The reaction Si2H6(g) + H* → SiH3* + SiH4(g) (exchange with a surface group; the molecule's Si atom gives one of its own H atoms to the leaving group, and takes the surface's) at a surface Si atom at a step's edge on stepped Si(001)-2x1:H surface, SB steps, no rebonding at the edge (4.73 nm² surface cell) was studied in ωB97M-V//r²SCAN+rVV10 with a CCSD(T) cluster correction (remark: not checked against measurements), where its activation barrier (from the adsorbed state) equals 1.88 eV, its transition-state energy (relative to the separated reactants) equals 1.48 eV, its reverse barrier (from the adsorbed products) equals 1.96 eV and its overall barrier (largest rise from any state to a later one, desorption included) equals 1.88 eV. The etch step (*O)2SiF2 + HF(g) → (*O)SiF3 + *OH (HF breaking the Si-O back bond) on α-quartz SiO2(0001) with 9.7 F per nm² (1.44 nm² cell) was studied in HSE06-D3(BJ)//r²SCAN+rVV10 with a ωB97M-V cluster correction (remark: r2SCAN+rVV10 missed its lab check on barriers), where its activation barrier (from the adsorbed state) equals 1.26 eV, its transition-state energy (relative to the separated reactants) equals 1.01 eV and its reverse barrier equals 1.02 eV.